Calculated properties

compound	space group	system	theory	electron affinity χ [eV]	observed
MgHg$_4$S$_5$	R3m	(11$\bar{2}$0) face, thickness t = 4.2 Å	PBE	4.25	-
GeSi$_4$	C2/m	(100) face, H-terminated 5.6 Å slab	LDA	3.33	-
Hf2SnS6	C2/m	sheet, 2 layers	HSE06@PBE	5.28	-
boron nitride (BN)	Fmm2	sheet, 1L	rSCAN	0.88	BN (cubic, F-43m): electron affinity = -0.3 eV